Q: What does HSE give for C on O's site next to interstitial H in alpha-Al2O3 (R-3c) (charge 0, spin 1/2, about C1 symmetry, nucleus: O with 4 Al at 1.87 to 1.99 Å, 2.7 Å from the atom with the most spin)?
A: The p-projected spin magnetization within the atom's PAW sphere is 0.030 electrons.

Task: estimate the CCSD(T)//ωB97X-D3(BJ) result for gaseous PH(NH2) (name: amidohydridophosphorus) (remark: not checked against measurements; a structure keeps a stray imaginary mode).
Answer: vertical IP 7.39 eV, adiabatic ionization potential 7.34 eV and adiabatic electron affinity (AEA) 0.58 eV

Q: What does HSE06 on r2SCAN geometries give for an In atom (bonded to 5 O at 2.07 to 2.16 Å) in amorphous phase of InGaZnO4 (3 K/ps quench) (pristine, quenched model 2) (remark: such values missed their lab check, which had only other elements; a learned potential made the glass)?
A: The ¹¹⁵In NQCC (C_Q) is 156 MHz.

Task: estimate the CCSD(T)-corrected RPA+rSE//r2SCAN+rVV10 result for HF adsorbed on α-cristobalite SiO2(101) with 4.9 OCH3 per nm² (coverage 0.61 per nm², intact) (remark: not checked against measurements).
Answer: adsorbate binding energy E_b (more negative = stronger binding) -0.50 eV

Task: estimate the HSE06 at r2SCAN's lattice result for a C interstitial (C_i) in 4H-silicon carbide (#186) (4H polytype, charge -1, Cs symmetry, local vibrational mode: the highest of 4, mainly a stretch of C-C).
Answer: ν_harm 1336 cm⁻¹

Task: estimate the a collision-limit estimate on r2SCAN-D4//PBE0-D3(BJ) result for the gas-phase reaction Pd(CO)4 → Pd(CO)3 + CO (remark: not checked against measurements).
Answer: log10 of an upper bound on the high-pressure rate constant in s⁻¹ at 200 °C 11.3 and log10 of an upper bound on the high-pressure rate constant in s⁻¹ at 300 °C 12.4

Q: What does HSE give for N on O's site next to a vacancy of O in HfO2 (Pca21) (charge 0, spin 1/2, on the O site with 3 Hf at a mean 2.10 Å and the O site with 4 Hf at a mean 2.18 Å, about C1 symmetry, nucleus: O with 4 Hf at 2.13 to 2.29 Å, 2.13 Å from the atom with the most spin) (remark: the electron may be partly the host's own)?
A: The p-projected spin magnetization within the atom's PAW sphere is 0.009 electrons.

Q: What does transition-state theory on ωB97M-V//r2SCAN+rVV10 give for (1-ethyl-1,4-cyclohexadiene)(ethylbenzene)ruthenium adsorbed on β-Si3N4(0001) with 6.0 OH/nm² and 6.0 NH/nm² (1.50 nm² supercell, gas pressure 10 Pa) (remark: not checked against measurements; the slab has a lower form)?
A: The log10 of the fractional coverage of physisorbed or chemisorbed intact molecules in equilibrium with the gas at 250 °C, not counting reactions is -5.6.

Task: estimate the a collision-limit estimate on PBE0-D3(BJ) result for the gas-phase reaction SnH3 → SnH2 + H (remark: not checked against measurements).
Answer: log10 of an upper bound on the high-pressure rate constant in s⁻¹ at 200 °C -6.5, log10 of an upper bound on the high-pressure rate constant in s⁻¹ at 300 °C -2.6 and log10 of an upper bound on the high-pressure rate constant in s⁻¹ at 400 °C 0.2

Q: What does r²SCAN give for Pd3As (I-4)?
A: The a-axis length is 10.060 angstrom and the cell length c is 4.840 angstrom.
Experimentally, it has a = 9.974, c = 4.822 Å (Fe3P type, powder X-ray diffraction).

Task: estimate the r2SCAN with HSE06 band edges result for Mg on the W site (MgW) in monoclinic WO3 (tungsten trioxide) (#14) (remark: a charge may not be stable; the carriers may be the host's own; the host's gap is unsure; the carriers probably lie mostly on the host's atoms).
Answer: (2+/1+) defect level above the top of the valence band 0.21 eV and (2+/1+) defect level below the bottom of the conduction band 2.89 eV

Q: What does r²SCAN give for Al-for-Si substitution at the Σ5 (310)[001] STGB of fluorite NiSi2 (substituted for Si where the boundary is most open, one solute atom per 0.92 nm² of grain boundary) (remark: not checked against measurements)?
A: The segregation energy relative to a substitutional site in bulk NiSi2 (negative = favorable segregation) is 0.93 eV.

Task: estimate the RPBE//rev-vdW-DF2 result for the surface step cyclo[C(CHCH2)CHCHCHCH]* → cyclo[C(CCH2)CHCHCHCH]* + H* on the Ni-terminated δ-Ni2Si(100) surface, axes b < a < c (remark: not checked against measurements).
Answer: reaction energy relative to isolated adsorbed species, without coadsorbate interactions 0.99 eV

Task: estimate the r2SCAN on r2SCAN+rVV10 geometries result for a surface Si atom (bonded to Ti and 2 Si, and to F and N of the adsorbate; 0.7 Å above the adsorbate-free surface's top heavy atom) beside reacted NF3 (split into N (on Si and Ti), F (on Si) and 2 × F (on Ti)) on bare C54-phase TiSi2(001) (θ = 0.64 nm⁻²) (remark: the thin slab distorts; the surface is metastable, as it has a lower form; other products may be lower).
Answer: net Bader charge of the silicon atom in the ground state 1.48 e and Bader charge on core-ionised Si, counting the hole's positive charge 1.08 e

Q: What does HSE06 on r2SCAN geometries give for a Zn atom (neighbours O at 1.88 and 1.92 Å; nearest metal Zn at 2.70 Å; 1.5 Å from the defect) with the most spin in its sphere at an O vacancy (charge +1; the missing O was bonded to 1 Ga and 2 Zn; nearest metals Zn at 1.5 Å, Zn at 1.8 Å, Ga at 2.9 Å, Zn at 3.0 Å and Zn at 3.5 Å) in amorphous Ga-Zn oxide (Ga:Zn = 1:5) (remark: not checked against measurements; a learned potential made the glass; it may ionize in a larger cell; the isotropic part lacks core polarization; this form is never the stable one in HSE06)?
A: The isotropic HFCC of ⁶⁷Zn is 511 MHz, the smallest-magnitude principal value of the ⁶⁷Zn hyperfine tensor is 500 MHz, the ⁶⁷Zn HFC tensor principal value of intermediate magnitude is 502 MHz and the largest-magnitude ⁶⁷Zn A-tensor principal component is 530 MHz.

Q: What does rev-vdW-DF2 give for an adlayer of RuCp on Ru(10-11) (periodic surface cell of 1.59 square nanometres)?
A: The work function at an adsorbate density of 4.4 nm⁻² is 4.11 eV and the average Bader charge per adsorbate at a coverage of 4.4 nm⁻² is -0.04 e.